Task: estimate the r²SCAN result for the point defect Zn_Ge in PdCo3GeSi3 (R3, no. 146) (substitution level 1/4).
Answer: substitution energy E_sub -0.84 eV

Task: estimate the GGA-PBE result for NbTa5S4O4 (Pm, no. 6).
Answer: mean Nb NN distance 2.191 Å and mean Ta NN distance 2.151 Å

Q: What does PET-OMAD-S (machine-learned potential) give for WV (Cmmm, no. 65)?
A: The ΔE_f is -0.07 eV atom⁻¹.

Task: estimate the GGA-PBE result for the (001) surface of LuNi4P2 (P42/mnm) (3.5 Å film) (remark: doubtful: it includes the strain energy of another functional's geometry).
Answer: γ_surf 1.79 J/m²

Task: estimate the GGA-PBEsol result for the (010) surface of Ti2SO (Imm2) (12.2 Å film) (remark: doubtful: the cells may differ in a second way, such as a distortion that only some of them made, so their differences needn't come from the stated change).
Answer: γ_surf 1.15 J/m²

Task: estimate the GGA-PBEsol result for c-Si.
Answer: v_L (polycrystal) 8.703 km/s, transverse acoustic velocity v_T in polycrystalline form 5.150 km/s and Debye temperature from elastic constants 624.9 K
Experiment gives it a longitudinal speed of sound of 9.05 km/s, a transverse speed of sound of 5.3 km/s (cubic) and a Debye temperature of 625 K (diamond, mean value).

Q: What does r²SCAN give for TiNbS4 (Pmn2_1, no. 31)?
A: The a-axis length is 3.389 Å, the lattice parameter b is 11.19 Å, the unit-cell parameter c is 6.156 Å, the mass density is 3.828 g/cm³, the average nearest-neighbor distance ⟨d_NN⟩ is 2.402 Å and the mean Ti–neighbor distance (6 nearest neighbors) is 2.421 Å.

Q: What does GGA-PBE give for ordered In0.5Ga1.5O3 (R3, no. 146)?
A: The ΔE_f is -1.71 eV atom⁻¹.

Q: What does r²SCAN give for the point defect Al_P^{0} in Al2In2N3P (Cm, no. 8) (32-atom host supercell, chemical potentials taken from the elemental phases)?
A: The energy of formation is 4.54 eV.

Task: estimate the HSE06@PBE result for an AgSrSeF(100) slab (P4/nmm, no. 129) (10.5 Å thick).
Answer: computed band gap 1.56 eV

Q: What does GGA-PBE give for the point defect Nb_Ti in TiSi (Cmmm, no. 65) (substitution level 1/16)?
A: The DOS within ~0.4 eV of E_F is 0.621 states/eV per atom.

Task: estimate the r²SCAN result for a neutral C vacancy (site 1 of 3) in LiB2C4 (Amm2) (28-atom cell).
Answer: DOS within ~0.4 eV of E_F 0.076 states/eV per atom